Computed values

Crystal & Functional & Remark & Result \\
\hline
single Cr adatom at a square-microfacet (A-type) step on the Rh(111) surface & transition-state theory on PBEsol & the same calculation in r2SCAN+rVV10 missed its lab check on barriers; the prefactor is assumed, and may be tenfold off & exchange rate per path for step descent at 25 °C 4.1e+06 s⁻¹; exchange rate per path for step descent at 100 °C 6.2e+07 s⁻¹; exchange rate per path for step descent at 250 °C 1.4e+09 s⁻¹; exchange rate per path for step descent at 400 °C 7.7e+09 s⁻¹ \\
a single Rh adatom at an A step (with a square microfacet) of Pt(111) & transition-state theory on RPBE with PBEsol's prefactor & the same calculation in r2SCAN+rVV10 missed its lab check on barriers; functionals disagree on its spin; the prefactor is assumed, and may be tenfold off & exchange rate per path for step descent at 25 °C 9.2e+08 s⁻¹; exchange rate per path for step descent at 100 °C 4.5e+09 s⁻¹; exchange rate per path for step descent at 250 °C 2.7e+10 s⁻¹; exchange rate per path for step descent at 400 °C 7.5e+10 s⁻¹ \\
single Al adatom at a B-type step on Al(111) with Ta in every other edge site & transition-state theory on PBEsol with r²SCAN+rVV10's prefactor & the same calculation in r2SCAN+rVV10 missed its lab check on barriers; the added element's arrangement is assumed; the prefactor is assumed, and may be tenfold off & exchange rate per path for step descent at 25 °C 3.5e+10 s⁻¹; exchange rate per path for step descent at 100 °C 8.4e+10 s⁻¹ \\
single Hf adatom at a square-microfacet (A-type) step on the Pd(111) surface & transition-state theory on PBEsol & the same calculation in r2SCAN+rVV10 missed its lab check on barriers; the adatom is metastable, as it's lower once it enters or rearranges the surface; the prefactor is assumed, and may be tenfold off & exchange rate per path for step descent at 25 °C 3.8e+08 s⁻¹; exchange rate per path for step descent at 100 °C 2.2e+09 s⁻¹; exchange rate per path for step descent at 250 °C 1.6e+10 s⁻¹; exchange rate per path for step descent at 400 °C 4.9e+10 s⁻¹ \\
single Ta adatom at a square-microfacet (A-type) step on the Cu(111) surface & transition-state theory on RPBE with r²SCAN+rVV10's prefactor & the same calculation in r2SCAN+rVV10 missed its lab check on barriers; the adatom is metastable, as it's lower once it enters or rearranges the surface; functionals disagree on its spin; the prefactor is assumed, and may be tenfold off; only a scale, as the barrier is under 3 kT & exchange rate per path for step descent at 25 °C 1.3e+12 s⁻¹; exchange rate per path for step descent at 100 °C 1.4e+12 s⁻¹; exchange rate per path for step descent at 250 °C 1.4e+12 s⁻¹; exchange rate per path for step descent at 400 °C 1.5e+12 s⁻¹ \\